interstitial O near the interfaces of the Hf₀.₅Zr₀.₅O₂/SiO₂ stack on Si(001), 0.1 Å into the amorphous Hf0.5Zr0.5O2 from interface 2, the first interface of SiO2 with Hf0.5Zr0.5O2, bonded to 1 Si + 2 Zr at charge 0, bonded to 1 Si + 2 Zr at charge -2 by HSE06 (remark: one site in one model; the defect moves or rebonds away from this site; its depth differs with its charge) → net spin moment (charge state -2) 0.00 μB, length of the O atom's shortest bond, to Si (charge state -2) 1.632 Å, intrinsic atomic orbital (IAO) charge of the O atom (charge state -2) -0.88 e
one fluorine atom on free-standing monolayer hexagonal BN with a 21.8° tilt boundary made of pentagons and heptagons, with B–B bonds, where it lands from above, the relaxed defect's two sides differing and one being called the upper by rev-vdW-DF2 on r2SCAN+rVV10 geometries → net spin moment 1 μB
Si at the Ga site near the SiO₂-on-GaN polar-face interfaces, GaN (0001) Ga-face against SiO₂, interface 1, 3.3 Å into GaN, site bonded to 4 N by HSE06 (remark: one site in one model) → net spin moment (charge state +1) 0.00 μB, length of the Si atom's shortest bond, to N (charge state +1) 1.771 Å, intrinsic atomic orbital (IAO) charge of the Si atom (charge state +1) 1.43 e
H-decorated O vacancy close to the interface of Al₂O₃ on Ge(001), interface 1 (upper Ge(001) against Al₂O₃) + 0.4 Å into a-Al₂O₃ by HSE06 (remark: one site in one model; its rebonding leaves an atom further out short of a bond) → net spin moment (charge state 0) 1 μB, length of the H atom's shortest bond, to Ge (charge state 0) 1.527 Å, intrinsic atomic orbital (IAO) charge of the H atom (charge state 0) -0.01 e, largest Hirshfeld spin of one atom, on Ge (charge state 0) 0.39 μB
an O vacancy near the interface of amorphous Al2O3 on monolayer WSe2, 4.1 Å into the amorphous Al2O3 from interface 1, at a site bonded to 4 Al by HSE06+D3(BJ) (remark: one site in one model) → net spin moment (charge state 0) 0.00 μB, shortest distance across the vacancy, Al-Al (charge state 0) 2.59 Å
Ge_3≡Ge• plus OH near the Ge(001) interface with HfO₂, interface 1 (HfO₂ on the upper Ge(001) face), 0.4 Å into the Ge by HSE06 (remark: one site in one model; the passivant also bonds to other atoms) → net spin moment (charge state 0) 0.00 μB
Si on C's site near the interface of nitrided SiO2 on the polar faces of 4H-SiC, 5.8 Å into the 4H-SiC from interface 2, the C face, (000-1), of 4H-SiC against nitrided SiO2, at a site bonded to 4 Si by HSE06 (remark: one site in one model) → net spin moment (charge state 0) 0.00 μB, length of the Si atom's shortest bond, to Si (charge state 0) 2.144 Å, intrinsic atomic orbital (IAO) charge of the Si atom (charge state 0) -0.25 e
a regular Hf atom (as a self-trapping site) near the interface of amorphous HfO2 on amorphous InGaZn4O7, 0.6 Å into the amorphous HfO2 from interface 1, at a site bonded to 5 O by HSE06 (remark: one site in one model) → net spin moment (charge state 0) 0.00 μB
S-decorated V_O near the interface between the (100) face of orthorhombic Hf₀.₅Zr₀.₅O₂ and amorphous SiO₂, in orthorhombic Hf₀.₅Zr₀.₅O₂, 0.7 Å from interface 1 by HSE06 (remark: one site in one model; the defect moves or rebonds away from this site) → net spin moment (charge state +5) 1 μB, length of the S atom's shortest bond, to O (charge state +5) 1.480 Å, intrinsic atomic orbital (IAO) charge of the S atom (charge state +5) 1.80 e, largest Hirshfeld spin of one atom, on Zr (charge state +5) 0.40 μB
extra H atom at an interstitial site near the amorphous La₂O₃/amorphous HfO₂ interface, site in a-La₂O₃ at 0.1 Å from interface no. 1, bound to 1 O in the +1 state and to 1 Hf plus 2 La in the -1 state by HSE06 (remark: one site in one model; the H stays a proton, with its electrons on the stack's own atoms) → net spin moment (charge state 0) 1 μB, length of the H atom's shortest bond, to O (charge state 0) 0.966 Å, intrinsic atomic orbital (IAO) charge of the H atom (charge state 0) 0.37 e, largest Hirshfeld spin of one atom, on Hf (charge state 0) 0.31 μB
SiO₂ on pseudomorphic Si₀.₇₅Ge₀.₂₅(001) with the in-plane lattice constant of Si, Si dangling bond (backed by two Si and one Ge, a centre of the Pb family) with added S near the interface, within Si₀.₇₅Ge₀.₂₅, 0.9 Å from interface no. 1 by HSE06 (remark: one site in one model) → net spin moment (charge state -1) 0.00 μB, length of the S atom's shortest bond, to Si (charge state -1) 2.015 Å, intrinsic atomic orbital (IAO) charge of the S atom (charge state -1) -0.65 e
interstitial H atom near the interface of a SiO₂ layer on Si(001), 1.2 Å into the Si from interface 1, bonded to 2 Si at charge +1, bonded to 1 Si at charge -1 by HSE06 (remark: one site in one model) → net spin moment (charge state +1) 0.00 μB, length of the H atom's shortest bond, to Si (charge state +1) 1.623 Å, intrinsic atomic orbital (IAO) charge of the H atom (charge state +1) -0.17 e
vacant O site near the amorphous SiO₂/monolayer MoS₂ interface, d = 6.5 Å from interface 2 into a-SiO₂, local coordination 2 × Si by HSE06+D3(BJ) (remark: one site in one model) → net spin moment (charge state +1) 1 μB, shortest distance across the vacancy, Si-Si (charge state +1) 4.18 Å, largest Hirshfeld spin of one atom, on Si (charge state +1) 0.67 μB
near-interfacial O vacancy in the Al₂O₃/InP(001) heterostructure (In-terminated substrate), 0.7 Å into the amorphous Al2O3 from interface 2, the lower cation-terminated (001) face of InP against Al2O3, at a site bonded to 2 Al + 1 In by HSE06 (remark: one site in one model) → net spin moment (charge state +2) 0.00 μB, shortest distance across the vacancy, Al-In (charge state +2) 3.46 Å
near-interface O vacancy in GeO₂/Ge(001), d = 0.4 Å from interface 1 into a-GeO₂, local coordination 2 × Ge by HSE06 (remark: one site in one model) → net spin moment (charge state 0) 0.00 μB, shortest distance across the vacancy, Ge-Ge (charge state 0) 2.68 Å
Al-deficient site (V_Al) with added H close to the a-Al₂O₃/a-InGaZnO₄ interface, in the amorphous Al₂O₃, 1.8 Å away from interface 1 by HSE06 (remark: one site in one model; the passivant doesn't stay bonded at the defect; its depth differs with its charge) → net spin moment (charge state 0) 0.00 μB, length of the H atom's shortest bond, to O (charge state 0) 1.001 Å, intrinsic atomic orbital (IAO) charge of the H atom (charge state 0) 0.39 e